polar orthorhombic (Pca21) HfO2 with Al on 12.5% of the cation sites and compensating vacancies on 3.12% of the O sites, clamped to the polar phase's (001) plane at -2% biaxial strain, in its own lowest orientation, one quasi-random Hf28Al4O62 cell by HSE06 on r²SCAN+rVV10 geometries (remark: not checked against measurements; a more distorted form of the stress-free polar phase is lower) -> ΔE relative to the polar Pca2_1 film -28.6 meV per formula unit
O-deficient, Zn-doped monoclinic Hf0.5Zr0.5O2 (P21/c), 3.12% of cation sites holding Zn and 1.56% of O sites empty for charge neutrality, in-plane lattice fixed to the polar phase's (001) plane at 0% biaxial strain, most stable orientation of this phase, one Zr16Hf15ZnO63 special quasirandom structure by DFT (PBEsol) (remark: not checked against measurements) -> ΔE relative to the polar Pca2_1 film -48.1 meV per formula unit
Pca2₁ HfO2 with 12.5% Y on cation sites, compensated by vacancies on 3.12% of O sites, in-plane lattice fixed to the polar phase's (001) plane at -2% biaxial strain, most stable orientation of this phase, one Hf28Y4O62 special quasirandom structure by r2SCAN meta-GGA (remark: not checked against measurements) -> ΔE relative to the polar Pca2_1 film -24.4 meV per formula unit
Pca2₁ Hf0.5Zr0.5O2 with 12.5% Y on cation sites, compensated by vacancies on 3.12% of O sites, in-plane lattice fixed to the polar phase's (111) plane at +2% biaxial strain, most stable orientation of this phase, one Hf14Zr14Y4O62 special quasirandom structure by r²SCAN+rVV10 (remark: not checked against measurements; the polar phase is strongly distorted; the best-oriented polar phase is strongly distorted) -> ΔE relative to the polar Pca2_1 film 0.0 meV per formula unit
Sn-substituted ZrO2 (monoclinic, P21/c) with a Sn cation fraction of 6.25%, in-plane lattice fixed to the polar phase's (111) plane at -2% biaxial strain, most stable orientation of this phase, one Zr30Sn2O64 special quasirandom structure by r2SCAN meta-GGA (remark: not checked against measurements; the monoclinic phase is strongly distorted) -> ΔE relative to the polar Pca2_1 film -18.9 meV per formula unit
lanthanum-doped Hf0.5Zr0.5O2, antipolar orthorhombic phase (Pbca), 12.5% of cation sites doped, 3.12% of oxygen sites vacant as compensation, in-plane lattice fixed to the polar phase's (111) plane at 0% biaxial strain, most stable orientation of this phase, one Hf14Zr14La4O62 special quasirandom structure by DFT (PBEsol) (remark: not checked against measurements) -> ΔE relative to the polar Pca2_1 film 0.6 meV per formula unit
polar orthorhombic (Pca21) Hf0.5Zr0.5O2 with Ba on 3.12% of the cation sites and compensating vacancies on 1.56% of the O sites, clamped to the polar phase's (111) plane at -2% biaxial strain, in its own lowest orientation, one quasi-random Zr16Hf15BaO63 cell by DFT-LDA (remark: not checked against measurements) -> ΔE relative to the polar Pca2_1 film 0.0 meV per formula unit
P42/nmc-phase ZrO2 with 1.56% O-site vacancies left uncompensated, sharing the in-plane lattice of the polar phase's (111) film at 0% biaxial strain, in the orientation where its own energy is lowest, Zr32O63 computational cell by DFT-LDA (remark: the same calculation in r2SCAN+rVV10 missed its lab check) -> ΔE relative to the polar Pca2_1 film 10.5 meV per formula unit
ZrO2 with the monoclinic P21/c crystal structure, on a (101) polar-phase template at +2% epitaxial strain, each phase in its own minimum-energy orientation by DFT-LDA (remark: not checked against measurements) -> ΔE relative to the polar Pca2_1 film 13.2 meV per formula unit
O-deficient, Zn-doped monoclinic ZrO2 (P21/c), 3.12% of cation sites holding Zn and 1.56% of O sites empty for charge neutrality, in-plane lattice fixed to the polar phase's (001) plane at -2% biaxial strain, most stable orientation of this phase, one Zr31ZnO63 special quasirandom structure by r2SCAN meta-GGA (remark: not checked against measurements) -> ΔE relative to the polar Pca2_1 film -39.3 meV per formula unit
tetragonal polymorph of HfO2 (P42/nmc) with 6.25% of its cation sites taken by Y and 6.25% by Ta, in-plane lattice fixed to the polar phase's (001) plane at 0% biaxial strain, most stable orientation of this phase, one Hf28Y2Ta2O64 special quasirandom structure by r²SCAN+rVV10 (remark: this method missed its lab check; the tetragonal cell is distorted, and is tetragonal only on average) -> ΔE relative to the polar Pca2_1 film 60.6 meV per formula unit
lutetium-doped Hf0.5Zr0.5O2, antipolar orthorhombic phase (Pbca), 6.25% of cation sites doped, 1.56% of oxygen sites vacant as compensation, in-plane lattice fixed to the polar phase's (111) plane at +2% biaxial strain, most stable orientation of this phase, one Hf15Zr15Lu2O63 special quasirandom structure by DFT-LDA (remark: not checked against measurements) -> ΔE relative to the polar Pca2_1 film -9.1 meV per formula unit